First-principles data

ScIn3Al4N8 (#156), substitutional Ga impurity at the In site (site 3 of 3), 1 of 9 replaced / HSE06 (remark: doubtful: it includes the strain energy of another functional's geometry) / substitutional energy: -1.73 eV
Nb2NiSi2 (#71) / HSE06 / E_form: -0.83 eV/atom
CuGeO3, two-dimensional structure / GAM / E_vac − E_CBM: 6.15 eV
(110) ReGaSi surface (#129), 6.7 Å thick film / vdW-DF-C09 (remark: doubtful: it includes the strain energy of another functional's geometry) / surface formation energy: 2.46 J/m2
Zr3AlC2 MAX phase (P63/mmc), Sn substituting for Zr (6-fold site), 1 in 18 / r2SCAN / substitutional energy: 6.00 eV
(0001) Pt3Ag2 surface (#166), 11.7 Å thick film / HSE06 (remark: doubtful) / WF: 5.95 eV
Zn4Al, slab model of the (10-11) surface, around 10 Å thick, {733} surface in the parent cubic setting, substitutional Ag on the outermost Zn sites / PBEsol / mean nearest-neighbor separation: 2.605 Å / thickness t measured between outermost atomic centres: 9.358 Å / nearest-neighbor distance between a substituted site and the rest of the film: 2.630 Å
GeS2 (I-42d), Ir substituting for Ge, 6.25% Ir / PBEsol / total spin moment ms of the cell: 1 μB / maximum local spin moment: 0.326 μB
MgLaRhGe2 (#119), substitutional Sr impurity at the La site, 1 of 5 replaced / OFR2 / average DOS within approximately ±0.4 eV of the Fermi level: 0.546 states/eV per atom
HfNbTa2C4 (#2) / LDA / calculated VBM–CBM gap: 0.00 eV
(010) Hg2ZnS3 surface (#36), 7.0 Å thick film / r2SCAN / calculated VBM–CBM gap: 1.43 eV
K2YBiS4 (#10), neutral Y-on-K antisite defect (site 2 of 2), supercell size: 32 atoms, reference: pure elements / PET-OMat-S (machine-learned potential) / defect formation energy: 1.29 eV